Computed values

CoSi2 in Fm-3m, fluorite structure, [100] tension at a constant hydrostatic pressure of 4 GPa, other stress components relaxed, stress and strain relative to the hydrostatic state by DFT (r2SCAN) (remark: run without spin, though a magnetic state lies lower at the highest stress; past the first instability in r2SCAN) → length of the most stretched Si–Si bond at 15% tensile strain 3.035 Å, length of the most stretched Si–Si bond at 17.5% tensile strain 3.101 Å, length of the most stretched Si–Si bond at 20% tensile strain 3.167 Å, length of the most stretched Si–Si bond at 22.5% tensile strain 3.233 Å, length of the most stretched Si–Si bond at 25% tensile strain 3.299 Å, length of the most stretched Si–Si bond at 27.5% tensile strain 3.365 Å